Simulation summary

When H interstitial near the interface of SiO2 on the (0001) and (000-1) faces of 4H-SiC, model 3 (interface 1 of SiO2 on Si-face 4H-SiC (0001), 4.9 Å into the 4H-SiC, coordinated by 1 C and 1 Si in charge state +1 and by 3 Si in charge state -1) is calculated with DFT-r2SCAN (remark: one site in one model; the same calculation in HSE06 missed its lab check), the E_t − E_v (+1/-1), 4H-SiC is 1.43 eV.